Computed values

formula; symmetry; functional; remark; mixing energy relative to Bi₂Te₃ and Bi₂Se₃ in the R3̄m structure [meV atom⁻¹]
Bi₂Te₂Se; Cm; HSE06+D3(BJ); doubtful: it includes the strain energy of another functional's geometry; 13.67